DFT results

Within SCAN+rVV10, Gd substituting for Y in YPd5Te (P4/mmm) (1 in 4) (remark: doubtful: it includes the strain energy of another functional's geometry) is found to have an energy of substitution of 0.28 eV.
A magnesium atom occupying a niobium lattice site (site 2 of 2) in NbIr intermetallic (Pmma) (substituted fraction x = 1/12) was studied in SevenNet-l3i5 (machine-learned potential), where its energy of substitution equals 0.21 eV.
A lead atom occupying a bismuth lattice site in scandium bismuth sulfide Sc<sub>4</sub>BiS<sub>2</sub> (P2<sub>1</sub>/m) (substituted fraction x = 1/4) was studied in DFT-LDA (remark: doubtful: it includes the strain energy of another functional's geometry), where its energy of substitution equals 0.49 eV.
Ge substituting for Au in B11 TiAu (P4/nmm) (1 in 16) was studied in TM (remark: doubtful: it includes the strain energy of another functional's geometry), where its energy of substitution equals 0.12 eV.
A selenium atom occupying an oxygen lattice site (4-fold site) in calcium iridium oxide Ca<sub>5</sub>Ir<sub>3</sub>O<sub>12</sub> (P-62m) (substituted fraction x = 1/24) was studied in r2SCAN meta-GGA, where its energy of substitution equals 2.97 eV.
A nickel atom occupying a ruthenium lattice site in RuCuAl<sub>3</sub> intermetallic (I4mm) (substituted fraction x = 1/5) was studied in MACE-MPA-0 (machine-learned potential), where its energy of substitution equals 0.93 eV.
Within SOGGA11, a selenium atom occupying a tellurium lattice site in IST (C2/m) (substituted fraction x = 1/10) (remark: doubtful: it includes the strain energy of another functional's geometry) is found to have an energy of substitution of 0.04 eV.
A bismuth atom occupying an arsenic lattice site in Co<sub>4</sub>AsSb<sub>3</sub> (Pmm2) (substituted fraction x = 1/4) was studied in PET-OMAD-S (machine-learned potential), where its energy of substitution equals 0.78 eV.
A tantalum atom occupying a germanium lattice site in rutile germania (substituted fraction x = 1/16) was studied in AM05 (remark: doubtful: it includes the strain energy of another functional's geometry), where its energy of substitution equals -1.85 eV.
H substituting for O (5-fold site) in Ca2ZrO4 (Pbam) (1 in 16) was studied in r2SCAN+rVV10 (remark: doubtful: it includes the strain energy of another functional's geometry), where its energy of substitution equals 6.35 eV.
Within r2SCAN+rVV10, P substituting for Pb (3-fold site) in Pb3O4 (P42/mbc) (1 in 12) is found to have an energy of substitution of -0.44 eV.
Within rVV10, Al substituting for Ga (next to 1 Ga and 3 Se) in InGa3Se2S2 (P-3m1) (1 in 18) is found to have an energy of substitution of -0.39 eV.
Within r2SCAN+SOC, Sb substituting for Si in Mg2Si (Pnma) (1 in 16) (remark: doubtful: it includes the strain energy of another functional's geometry) is found to have an energy of substitution of -0.78 eV.
A titanium atom occupying a scandium lattice site (next to 6 C) in ScAl<sub>2</sub>CNO (R-3m) (substituted fraction x = 1/6) was studied in r2SCAN meta-GGA, where its energy of substitution equals 0.66 eV.
Within PET-OMat-S (machine-learned potential), a sodium atom occupying a calcium lattice site in CaScNi<sub>2</sub>Al<sub>4</sub> intermetallic (Amm2) (substituted fraction x = 1/4) is found to have an energy of substitution of 1.21 eV.
Within HSE06 hybrid DFT, a nitrogen atom occupying an oxygen lattice site in SrScPO (Pmc2<sub>1</sub>) (substituted fraction x = 1/8) is found to have an energy of substitution of 5.19 eV.
A scandium atom occupying a hafnium lattice site in calcium yttrium hafnium phosphide CaY<sub>2</sub>HfP<sub>4</sub> (P2/m) (substituted fraction x = 1/4) was studied in DFT (PBEsol), where its energy of substitution equals 0.12 eV.
Within r2SCAN meta-GGA, a cadmium atom occupying a vanadium lattice site in D022 VPt<sub>3</sub> (I4/mmm) (substituted fraction x = 1/8) (remark: doubtful) is found to have an energy of substitution of 1.39 eV.
Within DFT (PBEsol), a cobalt atom occupying a platinum lattice site in platinum silver fluoride PtAgF<sub>4</sub> (Fmmm) (substituted fraction x = 1/4) is found to have an energy of substitution of -2.04 eV.
Within MACE-MPA-0 (machine-learned potential), a copper atom occupying a cadmium lattice site in cadmium indate (I4<sub>1</sub>/amd) (substituted fraction x = 1/4) is found to have an energy of substitution of 1.94 eV.
Within r2SCAN+D3(BJ), a germanium atom occupying a tin lattice site in berndtite (tin(IV) sulfide) (P-3m1) (substituted fraction x = 1/9) is found to have an energy of substitution of 0.93 eV.
Within DFT (PBEsol), a selenium atom occupying a sulfur lattice site (site 4 of 4) in scandium sulfide Sc<sub>5</sub>S<sub>7</sub> (C2/m) (substituted fraction x = 1/21) is found to have an energy of substitution of 0.57 eV.
Within DFT (PBEsol), a manganese atom occupying a silicon lattice site in zinc metasilicate (Ibam) (substituted fraction x = 1/8) is found to have an energy of substitution of 4.81 eV.
Within GAM, Hg substituting for Al (site 2 of 3) in In4Al3P3As4 (Cm) (1 in 9) (remark: doubtful: it includes the strain energy of another functional's geometry) is found to have an energy of substitution of 1.06 eV.